With binary-encounter-Bethe (BEB) theory on Hartree-Fock orbitals with an ωB97M-V threshold, we obtain for gaseous CH3C≡CH (name: propyne) (remark: not checked against measurements) a total EI cross section (12 eV) of 0.439 Å², a total EI cross section (15 eV) of 1.19 Å², a total EI cross section (20 eV) of 2.59 Å², a total EI cross section (30 eV) of 4.82 Å², a total EI cross section (50 eV) of 6.68 Å² and a total EI cross section (70 eV) of 7.05 Å².
Calculations on gaseous HfCl2Br2 (name: dibromodichlorohafnium) with binary-encounter-Bethe (BEB) theory on Hartree-Fock orbitals with an ωB97M-V threshold (remark: not checked against measurements; Hartree-Fock's electronic state may differ from DFT's) yield a total EI cross section (12 eV) of 0.131 Å², a total EI cross section (15 eV) of 2.02 Å², a total EI cross section (20 eV) of 6.56 Å², a total EI cross section (30 eV) of 12.0 Å², a total EI cross section (50 eV) of 16.0 Å² and a total EI cross section (70 eV) of 16.6 Å².
With binary-encounter-Bethe (BEB) theory on Hartree-Fock orbitals with an ωB97M-V threshold, we obtain for gaseous GaCl2(OiPr) (name: dichloro(isopropoxo)gallium) (remark: not checked against measurements) a total EI cross section (12 eV) of 0.143 Å², a total EI cross section (15 eV) of 1.39 Å², a total EI cross section (20 eV) of 5.27 Å², a total EI cross section (30 eV) of 11.0 Å², a total EI cross section (50 eV) of 16.0 Å² and a total EI cross section (70 eV) of 17.3 Å².
Calculations on gaseous GeH3(vinyl) (name: vinylgermane) with binary-encounter-Bethe (BEB) theory on Hartree-Fock orbitals with an ωB97M-V threshold (remark: not checked against measurements) yield a total EI cross section (12 eV) of 0.277 Å², a total EI cross section (15 eV) of 1.45 Å², a total EI cross section (20 eV) of 3.62 Å², a total EI cross section (30 eV) of 6.72 Å², a total EI cross section (50 eV) of 8.95 Å² and a total EI cross section (70 eV) of 9.24 Å².